Calculated properties

transition-state theory on r2SCAN+rVV10 run on vitreous SiO2, reaction Si-O + HBr → Si-Br + H-O of one molecule with one Si-O bond, attack at the Si of one SiO4 unit, 1.62 Å bond picked for low final-state energy, leaving O shared by 2 Si with a bridging angle of 143° (remark: not checked against measurements; a learned potential made the glass; may be several orders of magnitude too high; no tunnelling or back reaction) finished: log10 of the rate constant in s⁻¹ (once the molecule is beside the bond, 25 °C) = -13.2, log10 of the rate per bond in s⁻¹ (in equilibrium with the gas at 1 bar, 25 °C) = -15.1
r2SCAN-D4//ωB97X-D3(BJ) run on the gas-phase dissociative electron attachment e⁻ + GeMe(NH2) → GeMe⁻ + NH2 (remark: not checked against measurements) finished: thermochemical threshold energy at 0 K = 2.69 eV
HSE06 on r2SCAN geometries run on amorphous In-Ga-Zn oxide (In:Ga:Zn = 10:1:1), Zn atom (bonded to 5 O; 3.64 Å from the defect) at interstitial H (charge +1; as a hydroxyl; nearest metals Zn at 2.2 Å, In at 2.5 Å, In at 2.6 Å, In at 2.7 Å and In at 2.9 Å) (remark: such values missed their lab check; a learned potential made the glass) finished: quadrupole coupling C_Q of ⁶⁷Zn = 20.1 MHz
harmonic transition-state theory on RPBE//rev-vdW-DF2 run on reaction Rh(acac)* → Rh(CH3C(O)CC(CH3)O)* + H* on Al/Rh-terminated RhAl(110), acac: acetylacetonate finished: log10 of the forward rate constant in s⁻¹ (200 °C) = 7.8, log10 of the forward rate constant in s⁻¹ (300 °C) = 8.7, log10 of the forward rate constant in s⁻¹ (400 °C) = 9.4, log10 of the backward rate constant in s⁻¹ (300 °C, per site at unit coverages) = 7.5
r2SCAN meta-GGA run on a-InGaZnO4 at a low density of 5.53 g/cm³, O atom (bonded to 1 In, 1 Ga and 1 Zn; 3.97 Å from the defect) at an O vacancy holding two H (charge 0; as two H on metals; the missing O was bonded to 2 In and 1 Zn; nearest metals In at 2.0 Å, Zn at 2.1 Å, In at 2.1 Å, Zn at 3.6 Å and Zn at 3.6 Å) (remark: not checked against measurements; a learned potential made the glass; with the core hole its sign may differ) finished: initial-state O 1s binding-energy shift (relative to its element's mean in the defect-free film) = 0.48 eV, initial-state O 1s binding-energy shift (relative to the same atom without the defect) = 0.07 eV
ωB97M-V//ωB97X-D3(BJ) run on gaseous Ru(allyl)I(CO)3, name: (allyl)tricarbonyliodoruthenium finished: change in the cation's energy on relaxing from the neutral's geometry = -0.41 eV, change in the anion's energy on relaxing from the neutral's geometry (the anion is rearranged) = -0.96 eV
r2SCAN+rVV10 run on (111) surface of silicon with every outermost atom terminated by a single hydrogen atom, etch step (*Si)3Si• + CF4(g) → (*Si)3SiF + CF3(g) (the dangling bond taking F from CF4), 1.15 nm² slab model (remark: not checked against measurements) finished: adsorption energy before reaction (negative if bound) = -0.14 eV, reaction energy (from the separated reactants to the separated products) = -0.30 eV, reaction energy (from the separated reactants to the adsorbed products, before desorption) = -0.49 eV, desorption energy of the gaseous product = 0.19 eV
PBEsol + dilute-defect thermodynamics run on Ti5Si3 (space group P63/mcm, hexagonal), v_Si defect (remark: not checked against measurements; it's magnetic in only some functionals) finished: effective formation energy at low temperature (stoichiometric crystal) = 2.15 eV
r2SCAN ΔSCF on r2SCAN+rVV10 geometries run on bare (111)-oriented copper surface, Sn atom (bonded to 3 Cu of the surface) of reacted SnI4 (split into I2Sn (on Cu) and 2 × I (on Cu)), surface concentration Γ = 1.14 nm⁻² (remark: not checked against measurements; other products may be lower) finished: core-level Sn 3d5/2 binding-energy shift (relative to Sn bonded to 4 I in gaseous SnI4, after adding the adsorbate-free surface's work function) = -3.39 eV, initial-state part of the Sn 3d5/2 shift (relative to Sn bonded to 4 I in gaseous SnI4, after adding the adsorbate-free surface's work function) = -1.00 eV, final-state (screening) part of the Sn 3d5/2 shift (relative to Sn bonded to 4 I in gaseous SnI4, after adding the adsorbate-free surface's work function) = -2.39 eV
binary-encounter-Bethe (BEB) theory on Hartree-Fock orbitals with an ωB97M-V threshold run on gaseous HfF3(OH), name: trifluoro(hydroxo)hafnium (remark: not checked against measurements; Hartree-Fock's electronic state may differ from DFT's) finished: peak total electron-impact ionization cross section = 7.84 Å², electron energy at the peak of the ionization cross section = 114 eV
r2SCAN+rVV10 run on Be-substituted rocksalt MgO (4 Be_Mg per 16-f.u. cell), (111) epilayer at -1% biaxial strain, single SQS cell of P1 symmetry (remark: not checked against measurements; for one orientation of the dopants) finished: strain energy relative to the stress-free cell = 4.0 meV per formula unit, mean in-plane stress (positive if tensile) = -3.6 GPa
transition-state theory on r2SCAN+rVV10 run on clean TiN(100) surface, bis(cyclopentadienyl)dihydridomolybdenum adsorbed on a full inhibitor layer of bis(dimethylamino)dimethylsilane (bound by SiMe2(NMe2)2 → SiC4H12N* + C2H6N*; 1.1 per nm²), less one molecule per cell,, 10 Pa gas pressure, 1.78 nm² cell (remark: not checked against measurements; with estimated vibrations) finished: log10 of the equilibrium fractional coverage by the intact molecule, ignoring reactions (250 °C) = 0.0